Calculated properties

At the HSE06 hybrid DFT level, K₂GaAlO₄ in #10 shows a lowest zone-center optical phonon frequency (negative if imaginary) of 128.7 cm⁻¹.
According to MACE-MPA-0 (machine-learned potential), ZrPtGe₂ in #129 has a lowest zone-center optical phonon frequency (negative if imaginary) of 54.94 cm⁻¹.